When H at an interstitial site in zinc-blende BAs (charge 0, C3v symmetry, local vibrational mode: the 2nd highest of 4, 2-fold degenerate) is calculated with DFT (r2SCAN) (remark: may lie within the host's longitudinal optical band), the squared amplitude of the normalized mass-weighted eigenvector on a B atom 1.21 Å from the defect H is 0.62 and the fractional contribution of the defect's hydrogen atom to the kinetic energy of the mode is 0.14.